Calculated properties

Q: What does r²SCAN+rVV10 give for SiH4 on Si(100)-(2×1) where every dimer carries one NH2 on one atom and one H on the other, the NH2 always on the same side of the row (undissociated, 0.85 molecules/nm²)?
A: The shortest nonbonded distance from adsorbate Si to surface H is 2.90 Å and the largest change in Si-H bond length on adsorption is 0.004 Å.